compound & system & theory & smallest bond length between N of the adsorbate and Rh of the surface [Å] \\
\hline
atomic N adsorbed on Rh(111) precovered with 2.0 CN per nm² & 1.01 nm² cell & rev-vdW-DF2 & 1.89 \\